Calculated properties

Within HSE06 hybrid DFT, a pair made of C at the S position and O at the S position in tungstenite (WS$_2$) (#194) (remark: C_S–O_S(-1) has its parts in two layers) is found to have a (-/2-) thermodynamic transition level above the valence band edge of 1.47 eV and a (-/2-) thermodynamic transition level below the conduction band edge of 0.04 eV. Migration of the Ni interstitial in wurtzite ZnO (q = +2, unpaired electrons: 2) was studied in RPA+ on r2SCAN's orbitals (remark: this method missed its lab check), where its E$_m$ in the (0 0 1) plane equals 1.26 eV.